monoclinic CsTl3Br6 (P21/c, monoclinic) / r2SCAN+rVV10 / electrons per atom (filled shells, Cs 5p): 6.0 / band centre from the valence band top (filled shells, Cs 5p): -7.09 eV / electrons per atom (filled shells, Tl 6s): 1.7 / band centre from the valence band top (filled shells, Tl 6s): -3.90 eV / electrons per atom (filled shells, Tl 6p): 1.0 / electrons per atom (filled shells, Br 4p): 5.4
Y2AsSe (R-3m) / r²SCAN (remark: metallic, and in good metals electrons carry most of the heat) / bulk over shear modulus: 1.54 / longitudinal sound speed: 5.17 km/s / transverse sound speed: 3.05 km/s / mean sound speed: 3.38 km/s / Debye temperature: 347 K / minimum lattice thermal conductivity: 0.75 W/(m K)
cubic EuTiO3 / r²SCAN / colour CIELAB (L*): 40 / colour CIELAB (a*): 3 / colour CIELAB (b*): -11 / colour CIELAB (C*): 11
triclinic MnP2O7 (P-1, triclinic) / r2SCAN+U / mean spins with what they induce (Mn): 3 μB
tetragonal BaMg4Pd2 (P42/mnm, tetragonal) / r²SCAN / states at the Fermi level: 0.40 per eV per atom
triclinic NiPd7Cu4 (P-1, triclinic) / r²SCAN / states at the Fermi level per eV per atom of its element (Ni 3d): 0.85 / states at the Fermi level per eV per atom of its element (Pd 4d): 0.60 / states at the Fermi level per eV per atom of its element (Cu 3d): 0.18
cubic Sr2HfTiO6 (Fm-3m, cubic) / r²SCAN / mean Bader charge (Sr): 1.64 e / mean Bader charge (Hf): 2.66 e / mean Bader charge (Ti): 2.37 e / mean Bader charge (O): -1.38 e
rhombohedral Rb3AgS2 (R-3c, rhombohedral) / r2SCAN+rVV10 / volume: 35.0 Å³/atom
UIrGe2 (Immm) / r²SCAN / states at the Fermi level per eV per atom of its element (U 6d): 0.33 / states at the Fermi level per eV per atom of its element (U 5f): 1.30 / states at the Fermi level per eV per atom of its element (Ir 5d): 0.32 / states at the Fermi level per eV per atom of its element (Ge 4s): 0.020 / states at the Fermi level per eV per atom of its element (Ge 4p): 0.17
monoclinic ZrAs2O7 (P21/c, monoclinic) / r²SCAN / elastic constant (C11): 60.2 GPa / elastic constant (C12): 15.6 GPa / elastic constant (C13): -26.4 GPa / elastic constant (C22): 47.2 GPa / elastic constant (C23): 7.2 GPa / elastic constant (C33): 59.5 GPa
RaSrGa4O8 (Imm2) / r²SCAN / volume: 14.9 Å³/atom
monoclinic Rb4AuICl2 (P2/m, monoclinic) / r2SCAN+rVV10 / electron effective mass: 0.77 m_e